Calculated properties

- orthorhombic GaAl₄Sb₅ (#44), (1 0 0) face, film 8.7 angstroms in thickness: PET-MAD-S 1.6 (machine-learned potential) specific surface energy 0.65 J/m2
- orthorhombic Cd₂ZnTe₃ (#44), (0 1 0) face, film 6.7 angstroms in thickness: HSE06@PBE theoretical minimum direct band gap 2.283 eV
- monoclinic PbGeBr₂I₂ (#10), two-dimensional (2D) nanosheet, 1 ML: HSE03 theoretical band gap E_g 2.70 eV
- rhombohedral In₂Ga₃As₅ (#160), neutral interstitial indium, 30-atom supercell, referenced to the pure elements: PET-MAD-S 1.6+D3(BJ) (machine-learned potential) E_f 2.39 eV
- trigonal WMoAl₁₀ (#149), tin incorporated on the aluminum sublattice (site 5 of 5), site fraction 1/30: DFT-PBE D(E) averaged from about 0.4 eV below to about 0.4 eV above E_F 0.199 states/eV per atom
- orthorhombic ZrTiO₄ (#31), (1 0 0) face, film 3.9 angstroms in thickness: PBE+U electron affinity χ 2.86 eV
- rhombohedral InAlAsSb (#160), (112̄0) face, film 4.3 angstroms in thickness: revPBE+D3 (remark: doubtful: it includes the strain energy of another functional's geometry) specific surface energy 0.53 J/m2
- monoclinic TaNbP₄ (#8): DFT-PBEsol a 8.822 angstrom, cell parameter along the b axis 3.245 angstrom, lattice parameter c 7.479 angstrom, mass per unit volume 7.061 g/cc, mean nearest-neighbor separation 2.446 angstrom, β angle of the conventional unit cell 119.1 degrees
- monoclinic Al₃InN₄ (#8): vdW-DF-cx theoretical minimum direct band gap 2.402 eV
- hexagonal TaNbN₂ (#187), (112̄0) face, film 4.4 angstroms in thickness: DFT (LDA) specific surface energy 3.58 J/m2
- orthorhombic W₂C (#60), neutral oxygen in an interstitial position, in the tungsten-rich limit, using a cell of 24 atoms: DFT (r2SCAN) (remark: doubtful: it includes the strain energy of another functional's geometry) E_f 0.32 eV
- cubic TiHfO₄ (#216), silver incorporated on the hafnium sublattice, site fraction 1/4: DFT-PBE total spin moment m_s of the cell 3 μ_B, maximum site-projected spin moment 0.879 μ_B